DFT results

* Gd3Co7Ni2B6 (Cmmm): a learned potential, quasi-harmonic to first order, on a structure that the potential relaxed and DFT didn't mean linear thermal expansion at 300 K by a learned potential 8.6 10⁻⁶/K, mean linear thermal expansion from 300 to 1000 K by a learned potential 9.9 10⁻⁶/K, mean Grüneisen parameter at 300 K by a learned potential 1.57, thermal pressure coefficient at 300 K by a learned potential 4.96 MPa/K, thermal expansion along a at 300 K by a learned potential 5.5 10⁻⁶/K, thermal expansion along b at 300 K by a learned potential 7.0 10⁻⁶/K
* NaTlAl2Te4 (I422): DFT-HSE06 calculated least direct gap 2.66 eV